First-principles data

With r²SCAN+rVV10, we obtain for rhombohedral LaAlO3 (01-12) deposited on cubic Ni (100) (remark: this method missed its lab check) a bulk static dielectric constant of the film material along the film normal of 25.7 and a bulk high-frequency dielectric constant of the film material along the film normal of 4.44.
Calculations on Pbam PbZrO3(001), distorted by relaxation, on P-6m2 WC(10-10) with r²SCAN+rVV10 (remark: this method missed its lab check) yield a bulk static dielectric constant of the film material along the film normal of 89.1 and a bulk high-frequency dielectric constant of the film material along the film normal of 5.72.